r²SCAN+rVV10 run on NiSiTe (space group R-3m, #166) finished: formation energy = -0.27 eV atom⁻¹
r2SCAN run on Mn6CoCa3O16 (space group Cm, #8) finished: formation energy = -2.32 eV atom⁻¹